| Crystal | Space group | System | Theory | Remark | Surface energy [J/m2] |
|---|---|---|---|---|---|
| KBTeO5 (100) surface | No. 33 | - | DFT-r2SCAN | may be polar | 0.96 |
| In2SiF6 (551) surface | No. 225 | - | r²SCAN+rVV10 | - | 0.20 |
| Sr4AcAsSe4 (310) surface | No. 87 | - | r²SCAN+rVV10 | - | 0.55 |
| Ni25Si9 | P-3 | (10-11) surface, no spin | DFT-r2SCAN | - | 2.31 |
| LaRhPdSi2 (103) surface | No. 119 | - | DFT-r2SCAN | - | 1.16 |
| Fe3AlN4 (102) surface | No. 115 | - | DFT-r2SCAN | may be polar | 1.83 |
| SrTcO3 | Pnma | (100) surface | DFT-r2SCAN | - | 1.56 |
| Ca3Ta4O12F2 (21-31) surface | No. 166 | - | DFT-r2SCAN | - | 1.27 |
| Zn3SeS2 (100) surface | No. 119 | - | DFT-r2SCAN | - | 0.49 |
| ZrWMn (112) surface | No. 74 | - | DFT-r2SCAN | - | 2.56 |
| BaPbTe2 (10-11) surface | No. 166 | - | DFT-r2SCAN | - | 0.33 |
| ReAlGe | I4mm | (103) surface | DFT-r2SCAN | may be polar | 2.31 |
| K2NbO3F | I4mm | (107) surface | DFT-r2SCAN | - | 0.56 |
| chalcopyrite CuAlS2 (102) surface | - | - | DFT-r2SCAN | - | 0.71 |
| BaAc4NiS4 (001) surface | No. 59 | nonmagnetic calculation | DFT-r2SCAN | - | 0.35 |
| Zr6VBr11 (10-1) surface | No. 2 | - | r²SCAN+rVV10 | - | 0.24 |
| Ba3Sr9Bi4Br12 (10-17) surface | No. 166 | - | DFT-r2SCAN | perhaps lowered by a distortion | 0.42 |
| GeS2 (010) surface | No. 24 | - | r²SCAN+rVV10 | - | 0.43 |
| HfCd | Cmcm | (061) surface | DFT-PBEsol | - | 1.38 |
| RbCuZrS3 (010) surface | No. 63 | - | DFT-r2SCAN | - | 0.32 |
| CsLa3Eu2 (0001) surface | No. 164 | - | r²SCAN+rVV10 | - | 0.13 |
| Cs3Cu6Ti2ReTe4Se8 | P1 | (001) surface | DFT-r2SCAN | - | 0.18 |
| ZnGa2Cl4 (100) surface | No. 14 | - | r²SCAN+rVV10 | - | 0.10 |
| YPt3Cu6Au3 (001) surface | No. 44 | - | DFT-r2SCAN | - | 1.37 |